First-principles data

Calculations on interstitial F in Ta3Ga2N (P4132) with r2SCAN yield a binding energy of an extra fluorine atom to the host lattice of 0.49 eV, an excess volume of the cell with one added F atom over the pristine cell of 11.1 Å³ and a M$_{tot}$(host cell + one F atom) − M$_{tot}$(host cell) of 0.00 μ_B.